Simulation summary

Ta$_2$W$_2$Ag (No. 139)
functional: r2SCAN
mass density: 16.30 g/cm^3
mean NN distance: 2.788 Å
unit cell dimension a: 3.222 Å
c-axis lattice parameter: 16.43 Å
average distance from the Ag site to its 8 nearest neighbors: 2.857 Å